Simulation summary

When TiZrSnS6 [R-3] (R-3 order with 0% unlike pairs) is calculated with r2SCAN+rVV10, the formation energy is -1.29 eV/atom. We ran MS-B86bl on Zr4VO3N2 [R-3m] (remark: doubtful: it includes the strain energy of another functional's geometry) and found that its formation energy is -1.94 eV/atom. We ran revTPSS on MoPd2 [Cmcm] (remark: doubtful: it includes the strain energy of another functional's geometry) and found that its formation energy is -0.12 eV/atom. When LaGaAsBi [C222_1] is calculated with PET-MAD-S 1.6 (machine-learned potential), the formation energy is -0.81 eV/atom.